Cs5Na3Te8 [Cm] by SG4 (remark: doubtful: the cell and its end members may not have kept one structure) -> ΔH_mix relative to NaTe (Pbam) and CsTe (Pbam) 15.27 meV atom⁻¹
monoclinic Cs3Na5Te8 [Cm] by DFT-r2SCAN (remark: doubtful: it includes the strain energy of another functional's geometry) -> ΔH_mix relative to NaTe (Pbam) and CsTe (Pbam) 38.69 meV atom⁻¹